At the DFT-r2SCAN level, triclinic CsSiTe3 [P-1, No. 2] (remark: doubtful) shows an electron effective mass of 0.53 electron masses.

According to DFT-PBEsol, ScGaCO [P63mc] has an electron effective mass of 0.84 electron masses.

At the DFT-r2SCAN level, rhombohedral B7P3As2Sb2 [R3m, No. 160] shows an electron effective mass of 0.32 electron masses.

According to TM, Al4BN5 [R3m] has an electron effective mass of 0.39 electron masses.